Computed values

Compound  Symmetry  Theory  Result  experiment
ZrI3  R32  r2SCAN+D4  crystal density 5.18 g/cm^3; formation energy with respect to competing phases 51 meV/atom  ZrI3 (phase not stated): density 5.18 g/cm³
AgTe3  P2_1/c  r2SCAN  crystal density 5.86 g/cm^3; cohesive energy Ec 2.40 eV atom⁻¹  -
Bi2Ca2Zn  Pmc2_1  r2SCAN+rVV10  crystal density 6.49 g/cm^3; formation energy with respect to competing phases 23 meV/atom; cohesive energy Ec 3.01 eV atom⁻¹; DOS at the Fermi level 0.04 per eV per atom  -
BiO6TaU  P-1  PBEsol  crystal density 10.13 g/cm^3; DOS at the Fermi level 0.70 per eV per atom  -
SrZn  Cmcm  r2SCAN  crystal density 4.06 g/cm^3; formation energy with respect to competing phases -10 meV/atom; cohesive energy Ec 1.83 eV atom⁻¹; DOS at the Fermi level 0.81 per eV per atom  -
Co2Mn2O3S  C2  r2SCAN  crystal density 4.74 g/cm^3; formation energy with respect to competing phases 124 meV/atom; cohesive energy Ec 4.74 eV atom⁻¹  -
AuGe6Tb2  Amm2  PBEsol  crystal density 8.78 g/cm^3; DOS at the Fermi level 0.27 per eV per atom  -
F12Li2Mn5  C2/m  PBE  crystal density 3.42 g/cm^3; formation energy with respect to competing phases 47 meV/atom; cohesive energy Ec 4.34 eV atom⁻¹  -
Ba2S3Te  Pmc2_1  r2SCAN+rVV10  crystal density 4.62 g/cm^3; formation energy with respect to competing phases 88 meV/atom; cohesive energy Ec 4.29 eV atom⁻¹  -
H3IrP3  C2/m  r2SCAN  crystal density 5.64 g/cm^3; formation energy with respect to competing phases 94 meV/atom; cohesive energy Ec 3.80 eV atom⁻¹  -
CaO4Ti2  I4_122  r2SCAN  crystal density 4.07 g/cm^3; formation energy with respect to competing phases 113 meV/atom; cohesive energy Ec 6.41 eV atom⁻¹  -
Cs2TiS3  C2/m  r2SCAN+rVV10  crystal density 3.30 g/cm^3; formation energy with respect to competing phases 32 meV/atom; cohesive energy Ec 4.25 eV atom⁻¹  -